Simulation summary

titanium diboride (TiB2) in P6/mmm, F interstitial defect (F_{i}), F at its preferred site, with 1 B and 3 Ti in its coordination shell by r2SCAN meta-GGA -> energy quantum of the softest of the three localised fluorine vibrations with the host held fixed 58 meV, ħω_2 of F in the frozen host (ω1 ≤ ω2 ≤ ω3) 71 meV, highest vibrational mode energy ħω of F (host atoms fixed) 71 meV
diniobium nitride (Nb2N) in P-31m, one F atom captured by the N monovacancy, lowest in energy of the symmetry-distinct N sites, F–Nb coordination number 6 by r2SCAN meta-GGA -> energy quantum of the softest of the three localised fluorine vibrations with the host held fixed 32 meV, ħω_2 of F in the frozen host (ω1 ≤ ω2 ≤ ω3) 32 meV, highest vibrational mode energy ħω of F (host atoms fixed) 35 meV